Computed values

PBE gives Ba2Ga2H9F (R3, #146) a theoretical band gap of 3.4 eV.

r²SCAN, harmonic predicts that Cd4B6O13 (I-43m, #217) (element: Cd) has a lowest optical phonon at Γ (negative if imaginary) by r2SCAN of 81 cm⁻¹, a highest phonon at Γ without the LO shift by r2SCAN of 1067 cm⁻¹, a lowest phonon among the waves that double the cell (negative if imaginary) by r2SCAN of 70 cm⁻¹, a most imaginary phonon (negative, or 0 if there is none) by r2SCAN of 0 cm⁻¹, a top of the phonon spectrum by r2SCAN of 1125 cm⁻¹ and a mean phonon frequency by r2SCAN of 550 cm⁻¹.

an independent-particle absorption spectrum (r²SCAN+rVV10, shifted to HSE06's gap) gives BaCuTeF (P4/nmm, #129) a birefringence at 589 nm of 0.284, a refractive index at 589 nm of 2.68 and a theoretical height of the onset of absorption above the band gap of 0.70 eV.

HSE06 gives Mg4Hg3F12 (R3) a theoretical band gap of 4.2 eV.

r²SCAN+rVV10 predicts that sodium tantalum selenide (NaTaSe2) (P6_3/mmc, #194) has a volume of 20 Å³ per atom.

r²SCAN, of the electrons alone, at long wavelengths predicts that LiSCN (Pmmn, #59) has a birefringence of 0.484 and a refractive index of 1.834.

r2SCAN gives iron iridium germanide (Fe2IrGe) (F-43m, #216) a largest atomic moment of 3.02 μB, a magnetisation of 1.26 T, a size of the spin polarisation at Fermi level of 22 % and a lead of parallel spins over the best other order of 150 meV per magnetic atom.

r²SCAN+D4 gives Ag3ICl4 (C2/m, #12) a magnetic moment of 0.0 μB per atom.